Calculated properties

- CrNi7 (Fm-3m), neutral Cr vacancy, 32-atom cell: GGA-PBEsol electronic DOS in a window of about ±0.4 eV centered on the Fermi energy 1.507 states/eV per atom, near-E$_{F}$ spin polarization -20.81 %, net magnetic moment of the simulation cell (spin only) 17.96 μ_B, largest atomic spin magnetic moment 1.620 μ_B
- (100)-oriented Mg$_{3}$S$_{2}$Se surface (Immm), 3.7 Å thick: MS-PBEl VBM depth below vacuum 5.58 eV
- TiNbMo2Al12 (I4/mmm), neutral Al vacancy (next to 8 Al and 4 Mo), 32-atom cell: LDA electronic DOS in a window of about ±0.4 eV centered on the Fermi energy 0.264 states/eV per atom
- Ge$_{2}$SiC (R3m), S incorporated on the C sublattice (SC), with 25% sulfur: r²SCAN electronic DOS in a window of about ±0.4 eV centered on the Fermi energy 0.172 states/eV per atom
- (100)-oriented SrMgTiPt$_{2}$ surface (I-4m2), 4.3 Å thick: HSE theoretical band gap E$_{g}$ 0.00 eV
- (100)-oriented EuPdGe$_{3}$ surface (I4mm), 8.9 Å thick: HSE electronic DOS in a window of about ±0.2 eV centered on the Fermi energy 0.317 states/eV per atom, largest atomic spin magnetic moment 6.954 μ_B
- (11-20)-oriented Hf$_{4}$InGaN$_{2}$ surface (P-6m2), 4.8 Å thick: GGA-PBEsol E$_{vac}$ − E$_{F}$ 3.63 eV
- Ir2ZnAl (P4/mmm), Cu substituting for Ir, 1 in 16: GGA-PBEsol electronic DOS in a window of about ±0.4 eV centered on the Fermi energy 0.275 states/eV per atom